Calculated properties

orthorhombic ScPrO3, structure from r2SCAN relaxation
functional: G0W0 and the Bethe-Salpeter equation, for the lowest exciton, which may be dark or indirect
remark: 4f levels left out
calculated optical gap E_opt: 6.23 eV
expt.: band gap = 4.74 eV

TlCl (space group Pm-3m)
functional: SCAN
ΔE_f: -1.14 eV/atom
expt.: formation enthalpy = -48.6 kcal/mol (298 K)